Calculated properties

rhombohedral AgRuCa2O6 [R3] by r2SCAN meta-GGA → largest spin moment on one atom 1.370 μB